Crystal; Symmetry; Theory; Result
Ba7Ta6S21; C2/c; r²SCAN; "D_calc 5.40 g cm⁻³; energy relative to competing phases -3 meV/atom; cohesive energy 5.41 eV atom⁻¹"
Ca-Ni-Sn compound CaNi4Sn2; #140; r2SCAN+rVV10; theoretical bandgap energy 0.00 eV
Cs3Rb2Br2Cl3; I4/mmm; r2SCAN+rVV10; average volume per atom 34.1 Å³/atom
Ca4FeO5 (calcium iron oxide); #8; r2SCAN+U; "maximum local moment m_max 3.51 Bohr magnetons; magnetization 0.00 T; energy advantage of parallel spin alignment over the best alternative arrangement -11 meV per magnetic atom"
ZrVAs; Pnma; GGA-PBE; "D_calc 7.22 g cm⁻³; energy relative to competing phases -65 meV/atom; cohesive energy 5.71 eV atom⁻¹; total density of states (TDOS) at E_F 0.55 per eV per atom"
TlScSe2; R-3m; HSE06, on r2SCAN+rVV10's cells; ΔE_g (HSE06) at 1% in-plane tensile strain 61 meV
K-Pd-Bi compound K2PdBi2; #63; r²SCAN; average volume per atom 34.4 Å³/atom
LiCr2Cl6 (lithium chromium chloride); #5; r2SCAN+U; magnetic moment per atom 0.78 μ_B/atom
Th3P4-type La3Te4; -; GGA-PBE; formation energy -1.60 eV atom⁻¹
Co3Ni2Be4P; P4/nmm; r²SCAN; average volume per atom 8.8 Å³/atom
Li2Mn3O7 (lithium manganese oxide); #12; r2SCAN+U; average volume per atom 9.8 Å³/atom
Rb2B11C; #99; r²SCAN; contribution of boron p states to the DOS at the Fermi energy 0.134 per eV per atom of any kind
HfTiCr2Ge2 (hafnium titanium chromium germanide); #189; r²SCAN; "D_calc 8.35 g cm⁻³; energy relative to competing phases 40 meV/atom; cohesive energy 4.75 eV atom⁻¹; total density of states (TDOS) at E_F 0.43 per eV per atom"
LiFeScS3 (lithium iron scandium sulfide); #12; r2SCAN+rVV10; "current spin polarization along the optimal direction 0.0 %; maximum altermagnetic splitting ΔE_max 0.00 eV; average altermagnetic spin splitting 0.000 eV"
ZnFe2S4 (zinc iron sulfide); #82; r²SCAN; formation energy -0.62 eV atom⁻¹
pyrite-type MgSe2; Pa-3; a fit to the RPA's screening (on r2SCAN's bands); screening parameter μ 1.22 Å⁻¹